DFT results

Within r2SCAN, the (100) surface of TaAl3 (space group I4/mmm) (D022 structure, 15.3 Å slab, relaxed in the 1×1 cell, cut between atomic planes 1.92 Å apart, with Ta and Al outermost on both sides, for the Ta atom 0.11 Å below the outermost atom) is found to have an outward relaxation relative to the bulk-terminated position of -0.10 Å, an in-plane shift Δr∥ from the bulk lattice site of 0.00 Å, a partial charge from Bader analysis of -1.40 e and a shortest Ta-Al interatomic distance of 2.654 Å.
Within r2SCAN, a (211)-oriented surface of cubic aluminum (space group Fm-3m, no. 225) (15.5 Å slab, relaxed in the 1×1 cell, cut between atomic planes 0.81 Å apart, for the Al atom 2.41 Å below the outermost atom) is found to have an outward relaxation relative to the bulk-terminated position of -0.06 Å, an in-plane shift Δr∥ from the bulk lattice site of 0.01 Å, a partial charge from Bader analysis of -0.04 e and a shortest Al-Al interatomic distance of 2.771 Å.
Within PBEsol, the [1-11]-oriented step edge on the (110) face of cubic tungsten (space group Im-3m, no. 229) (unreconstructed, one layer high, from the vicinal (6 5 -1) surface with terraces 14.2 Å wide, mean over the W atoms with 10 neighbours within 3.28 Å) is found to have a displacement u⊥ from the bulk lattice site (normal to the vicinal plane, positive outwards) of -0.08 Å, an average bond length change relative to bulk of -1.2 % and an εd − EF (occupied states only) of -2.44 eV.
The close-packed B-type step (triangular microfacet) on the N-terminated (111) surface of cubic titanium nitride (space group Fm-3m, no. 225) (unreconstructed, one layer high, from the vicinal (331) surface with terraces 6.0 Å wide, lowest-energy edge termination in PBEsol at midway chemical potentials, whose least coordinated atom is N with 3 neighbours, with 0.67 fewer N atoms per period than the crystal and its terraces would have, for the N atom with 4 neighbours within 2.53 Å) was studied in PBEsol, where its displacement u⊥ from the bulk lattice site (normal to the vicinal plane, positive outwards) equals -0.08 Å and its average bond length change relative to bulk equals -3.4 %.
The step along [1-11] on the (110) surface of MoSi2 (C11b structure, unreconstructed, one layer high, from the vicinal (4 3 -1) surface with terraces 13.7 Å wide, second lowest-energy edge termination in PBEsol at midway chemical potentials, whose least coordinated atom is Si with 5 neighbours, with 1 more Si atom per period than the crystal and its terraces would have, for the Si atom with 9 neighbours within 3.13 Å) was studied in PBEsol, where its displacement u⊥ from the bulk lattice site (normal to the vicinal plane, positive outwards) equals 0.19 Å and its average bond length change relative to bulk equals 1.7 %.
The [1-10]-oriented step edge on the (110) face of cubic tantalum (space group Im-3m, no. 229) (unreconstructed, one layer high, from the vicinal (5 5 -2) surface with terraces 8.2 Å wide, for the Ta atom with 7 neighbours within 3.41 Å) was studied in PBEsol, where its displacement u⊥ from the bulk lattice site (normal to the vicinal plane, positive outwards) equals -0.32 Å, its average bond length change relative to bulk equals -4.9 % and its εd − EF (occupied states only) equals -1.44 eV.
The open step along [11-2] on the (111) surface of CoSi2 (fluorite structure, unreconstructed, terrace ending in a whole Si-Co-Si layer, one layer high, from the vicinal (132) surface with terraces 7.5 Å wide, second lowest-energy edge termination in PBEsol at midway chemical potentials, whose least coordinated atom is Si with 5 neighbours, stoichiometric, for the Si atom with 8 neighbours within 2.76 Å) was studied in PBEsol, where its displacement u⊥ from the bulk lattice site (normal to the vicinal plane, positive outwards) equals 0.10 Å and its average bond length change relative to bulk equals 1.0 %.
The [010]-oriented step edge on the (100) face of cubic rhodium (space group Fm-3m, no. 225) (unreconstructed, one layer high, from the vicinal (401) surface with terraces 7.5 Å wide, for the Rh atom with 9 neighbours within 3.20 Å) was studied in PBEsol, where its displacement u⊥ from the bulk lattice site (normal to the vicinal plane, positive outwards) equals -0.02 Å, its average bond length change relative to bulk equals -0.7 % and its εd − EF (occupied states only) equals -2.59 eV.
The close-packed B-type step (triangular microfacet) on the (111) surface of nickel disilicide (fluorite structure, unreconstructed, terrace ending in a whole Si-Ni-Si layer, one layer high, from the vicinal (331) surface with terraces 7.7 Å wide, third lowest-energy edge termination in PBEsol at midway chemical potentials, whose least coordinated atom is Si with 4 neighbours, with 1 more Si atom per period than the crystal and its terraces would have, for the Si atom with 9 neighbours within 2.80 Å) was studied in PBEsol, where its displacement u⊥ from the bulk lattice site (normal to the vicinal plane, positive outwards) equals 0.30 Å and its average bond length change relative to bulk equals 2.4 %.
The [001]-oriented step edge on the (110) face of cubic nickel monoaluminide (space group Pm-3m, no. 221) (unreconstructed, one layer high, from the vicinal (210) surface with terraces 6.1 Å wide, lowest-energy edge termination in PBEsol at midway chemical potentials, whose least coordinated atom is Al with 8 neighbours, with 0.5 more Al atoms per period than the crystal and its terraces would have, for the Al atom with 8 neighbours within 2.98 Å) was studied in PBEsol, where its displacement u⊥ from the bulk lattice site (normal to the vicinal plane, positive outwards) equals -0.07 Å and its average bond length change relative to bulk equals -1.3 %.
The step along [3-31] on the (110) surface of WSi2 (C11b structure, unreconstructed, one layer high, from the vicinal (3 2 -3) surface with terraces 5.7 Å wide, mean over the Si atoms with 8 neighbours within 3.13 Å) was studied in PBEsol, where its displacement u⊥ from the bulk lattice site (normal to the vicinal plane, positive outwards) equals 0.00 Å and its average bond length change relative to bulk equals -0.9 %.
The ledge along [011] on the (100) surface terminated by the Al layer of cubic ruthenium aluminide (space group Pm-3m, no. 221) (unreconstructed, one layer high, from the vicinal (6 -1 1) surface with terraces 12.6 Å wide, second lowest-energy edge termination in PBEsol at midway chemical potentials, whose least coordinated atom is Al with 4 neighbours, with 1 more Al atom per period than the crystal and its terraces would have, mean over the Ru atoms with 13 neighbours within 3.09 Å) was studied in PBEsol, where its displacement u⊥ from the bulk lattice site (normal to the vicinal plane, positive outwards) equals 0.06 Å, its average bond length change relative to bulk equals -0.5 % and its εd − EF (occupied states only) equals -2.36 eV.
Within PBEsol, the open [11-2] step on the (111) surface of scandium trialuminide (L12 structure, unreconstructed, one layer high, from the vicinal (243) surface with terraces 8.6 Å wide, second lowest-energy edge termination in PBEsol at midway chemical potentials, whose least coordinated atom is Al with 6 neighbours, with 0.33 fewer Sc atoms per period than the crystal and its terraces would have, for the Sc atom with 8 neighbours within 3.46 Å) is found to have a displacement u⊥ from the bulk lattice site (normal to the vicinal plane, positive outwards) of 0.03 Å, an average bond length change relative to bulk of 0.1 % and an εd − EF (occupied states only) of -1.24 eV.
Within PBEsol, the A-type step on the (111) surface of cubic platinum (space group Fm-3m, no. 225) (unreconstructed, one layer high, from the vicinal (557) surface with terraces 13.6 Å wide, for the Pt atom with 7 neighbours within 3.32 Å) is found to have a displacement u⊥ from the bulk lattice site (normal to the vicinal plane, positive outwards) of -0.18 Å, an average bond length change relative to bulk of -2.1 % and an εd − EF (occupied states only) of -2.59 eV.
The [0001]-oriented step edge on the (10-10) face of hexagonal ruthenium (space group P6₃/mmc, no. 194) (unreconstructed, terrace ending in a close pair of planes, one layer high, from the vicinal (3-1-20) surface with terraces 6.7 Å wide, second lowest-energy edge termination in PBEsol, whose least coordinated atom is Ru with 5 neighbours, mean over the Ru atoms with 9 neighbours within 3.15 Å) was studied in PBEsol, where its displacement u⊥ from the bulk lattice site (normal to the vicinal plane, positive outwards) equals 0.00 Å, its average bond length change relative to bulk equals -0.7 % and its εd − EF (occupied states only) equals -2.94 eV.
A (110)-oriented surface of cubic calcium fluoride (space group Fm-3m, no. 225) (fluorite-type structure, 15.4 Å slab, relaxed in the 1×1 cell, cut between atomic planes 1.92 Å apart, with Ca and F outermost on both sides, for the Ca atom 1.85 Å below the outermost atom) was studied in r2SCAN, where its outward relaxation relative to the bulk-terminated position equals 0.08 Å, its in-plane shift Δr∥ from the bulk lattice site equals 0.00 Å, its partial charge from Bader analysis equals 1.69 e and its shortest Ca-F interatomic distance equals 2.334 Å.
A (110)-oriented surface of cubic indium phosphide (space group F-43m, no. 216) (18.8 Å slab, relaxed in the 1×1 cell, cut between atomic planes 2.09 Å apart, with In and P outermost on both sides, for the outermost P atom) was studied in r2SCAN, where its outward relaxation relative to the bulk-terminated position equals 0.22 Å, its in-plane shift Δr∥ from the bulk lattice site equals 0.17 Å, its partial charge from Bader analysis equals -0.81 e and its shortest P-In interatomic distance equals 2.513 Å.
A (111)-oriented surface of cubic zinc sulfide (space group F-43m, no. 216) (18.7 Å slab, relaxed in the 1×1 cell, cut between atomic planes 2.34 Å apart, with Zn outermost on one side and S on the other, on the side cut with Zn outermost, for the S atom 0.58 Å below the outermost atom) was studied in r2SCAN (remark: may depend on the slab's thickness), where its outward relaxation relative to the bulk-terminated position equals 0.11 Å, its in-plane shift Δr∥ from the bulk lattice site equals 0.00 Å, its partial charge from Bader analysis equals -0.93 e and its shortest S-Zn interatomic distance equals 2.277 Å.
Within PBEsol, a step kink (step edge ∥ [1-11]) on the (110) surface of cubic molybdenum (space group Im-3m, no. 229) (unreconstructed, from the vicinal (11 7 -2) surface with kinks 7.2 Å apart and terraces 8.6 Å wide, mean over the Mo atoms with 10 neighbours within 3.25 Å) is found to have a displacement u⊥ from the bulk lattice site (normal to the vicinal plane, positive outwards) of -0.08 Å, an average bond length change relative to bulk of -1.4 % and an εd − EF (occupied states only) of -2.39 eV.
Within r2SCAN, a (100)-oriented surface of cubic magnesium oxide (space group Fm-3m, no. 225) (16.8 Å slab, relaxed in the 1×1 cell, cut between atomic planes 2.10 Å apart, with Mg and O outermost on both sides, for the O atom 2.13 Å below the outermost atom) is found to have an outward relaxation relative to the bulk-terminated position of 0.00 Å, an in-plane shift Δr∥ from the bulk lattice site of 0.00 Å, a partial charge from Bader analysis of -1.67 e and a shortest O-Mg interatomic distance of 2.08 Å.
Within PBEsol, the A-type step on the (111) surface of cubic iridium (space group Fm-3m, no. 225) (unreconstructed, one layer high, from the vicinal (557) surface with terraces 13.3 Å wide, mean over the Ir atoms with 9 neighbours within 3.25 Å) is found to have a displacement u⊥ from the bulk lattice site (normal to the vicinal plane, positive outwards) of -0.08 Å, an average bond length change relative to bulk of -0.8 % and an εd − EF (occupied states only) of -3.19 eV.